Calculated properties

At the r2SCAN+rVV10 level, one O2 molecule on free-standing graphene with an N_4V_2 defect (a divacancy whose 4 rim atoms are N) (remark: r2SCAN+rVV10 missed its lab check on the few such cases measured; the molecule can also react with the sheet) shows an adsorption energy (in its physisorption well, negative if bound) of -0.161 eV.
At the r2SCAN+rVV10//rev-vdW-DF2 level, the conversion of adsorbed CH3CH(CH3)OH to adsorbed CH3CH(CH3)O plus adsorbed hydrogen on Ir(111) covered beforehand by 1.9 hfac per nm² (1.61 nm² cell, hfac: hexafluoroacetylacetonate) (remark: the same calculation in rev-vdW-DF2 missed its lab check on clean surfaces' barriers) shows an activation barrier from the adsorbed reactant of 1.03 eV.
At the RPBE//r2SCAN+rVV10 level, the reaction Si-H* + Ta(OEt)5 → Si-Ta(OEt)4* + EtOH (ligand exchange on a hydrogen-ended surface) on dimerized silicon (100)-(2×1) with one Si–H bond per dimer atom (periodic cell with a 1.18 nm² cross section) (remark: not checked against measurements) shows an adsorption energy before reaction (negative if bound) of 0.76 eV, a reaction energy (from the separated reactants to the separated products) of 1.30 eV, a reaction energy (from the separated reactants to the adsorbed products, before desorption) of 1.85 eV and a desorption energy of the gaseous product of -0.55 eV.
At the one-shot HSE06 on r2SCAN+rVV10 orbitals and geometries level, a free-standing (011) film of 8 cation layers cut from non-polar orthorhombic (Pbcn) Hf0.5Zr0.5O2 (indexed on a 4.9 × 5.7 × 5.2 Å cell, Hf and Zr in alternate planes, with 3 H2O taken up on each face per 38 Å² cell) (remark: not checked against measurements; sensitive to the arrangement of H; the k-mesh can miss a band edge) shows an electron affinity (from the bulk band edge, face with the higher vacuum level) of 1.09 eV and an electron affinity (from the bulk band edge, face with the lower vacuum level) of 0.84 eV.
According to HISS, an O vacancy in the near-interface region of amorphous HfO2 on a single MoS2 layer (6.1 Å from interface 2 in a-HfO2, coordinated by 3 Hf) (remark: one site in one model; shallow levels aren't counted; a lower structure may be missing) has a stable charge across the gap of monolayer MoS2 of 2 e.
According to HISS, P_Si + H near the 4H-SiC/SiO2 interface (polar faces) (depth 5.8 Å in the 4H-SiC, SiO2 on Si-face (0001), interface 1) (remark: one site in one model; the passivant doesn't stay bonded at the defect; not checked against measurements) has a passivation reaction energy (negative if exothermic) exchanging atoms with H2 molecules (Fermi level at mid-gap of 4H-SiC) of 2.33 eV.
According to RPBE//rev-vdW-DF2, the reaction CH3NC(CH2)NCH3* → CH3NC(CH2)NCH2* + H* on Al/Cu-terminated θ-CuAl2(101) has an activation barrier from the adsorbed reactant of 1.12 eV.
According to PBE0-D3(BJ)//ωB97X-D3(BJ), the gas-phase ion-pair formation e⁻ + LaEt3 → LaEt2⁺ + C2H5⁻ + e⁻ (remark: not checked against measurements) has a thermochemical threshold energy at 0 K of 7.62 eV.
At the r2SCAN ΔSCF on r2SCAN+rVV10 geometries level, a surface Co atom (bonded to 9 Co, and to Cl of the adsorbate; level with the adsorbate-free surface's top heavy atom; one of 8 alike) beside reacted InCl3 (split into In (on Co) and 3 × Cl (on Co)) on clean Co(0001) (areal coverage of 1.19 per square nanometer) (remark: its lab check passed, but had no case like this; other products may be lower; about the mean of a spin-split line) shows a core-level Co 2p3/2 binding-energy shift (relative to the substrate's own line) of -0.13 eV, an initial-state part of the Co 2p3/2 shift (relative to the substrate's own line) of -0.14 eV and a final-state (screening) part of the Co 2p3/2 shift (relative to the substrate's own line) of 0.01 eV.
At the r2SCAN+rVV10 level, Nb substituting for W next to C substituting for S in free-standing single-layer 2H-WS2 shows a most stable charge with Fermi level in mid gap of -1 e.
At the r2SCAN meta-GGA level, an O atom (bonded to 4 Zn; 3.12 Å from the defect) at an O vacancy holding one H (charge +1; as H on metal; the missing O was bonded to 2 In and 2 Zn; nearest metals Zn at 2.0 Å, In at 2.2 Å, Zn at 2.3 Å, In at 2.4 Å and In at 2.8 Å) in a-InZnO (In:Zn = 1:5) (remark: such values missed their lab check; a learned potential made the glass; the sign means little, as η is near 1) shows a quadrupole coupling C_Q of ¹⁷O of -3.02 MHz and a field-gradient asymmetry η of 0.96.
According to HISS, S incorporated on the C sublattice next to a missing C atom in 4H-SiC (first defect on the hexagonal (h) and second on the cubic (k) C site, net magnetic moment 1 μB when the charge is +3 and 0 μB when it is +2) (remark: the pair isn't bound at some charges; such barriers missed their lab check, and real ones can be far lower) has a Marcus capture barrier (electron capture at charge +3) of 1.73 eV, a classical capture barrier from the configuration-coordinate curves (hole capture at charge +2) of 0.02 eV and a Marcus capture barrier (hole capture at charge +2) of 0.02 eV.
According to detailed balance with unit sticking on r2SCAN+rVV10//rev-vdW-DF2, Si-terminated HfSi(210) (lattice constants b < c < a) with adsorbed SiCl3F (remark: the same calculation in rev-vdW-DF2 missed its lab check on binding energies) has a log10 of the desorption rate constant in s⁻¹ (200 °C) of 10.0, a log10 of the desorption rate constant in s⁻¹ (300 °C) of 11.0 and a log10 of the desorption rate constant in s⁻¹ (400 °C) of 11.7.
According to r2SCAN meta-GGA, TaSi2 [P6222] (C40 structure, in tension along [10-10], other stresses relaxed) has a Young's modulus (at small strain) of 356 GPa.
At the HSE06 hybrid DFT level, N on O's site next to interstitial H in α-quartz GeO2 [P3121] (charge +1, spin 1/2, about C1 symmetry, nucleus: O with 2 Ge at 1.74 to 1.75 Å, 3.16 Å from the atom with the most spin) shows a principal ¹⁷O hyperfine value (smallest in size) of 0.89 MHz, a principal ¹⁷O hyperfine value (middle in size) of 0.93 MHz, a principal ¹⁷O hyperfine value (largest in size) of -6.13 MHz and a core-polarization part of the isotropic ¹⁷O hyperfine coupling of 1.73 MHz.
According to r2SCAN-D4/SMD//B3LYP-D4 with 12 explicit outer waters, the aqueous equilibrium [Fe(H2O)6]³⁺ + C6H15NO3 ⇌ [Fe(C6H15NO3)(H2O)5]³⁺ + H2O (ligand, in any protonation state: triethanolamine) (remark: the same calculation in ωB97M-V/SMD missed its lab check; the method's mean absolute error on like measurements is 2.9 log units) has a log10 of the binding constant at 25 °C of 9.2.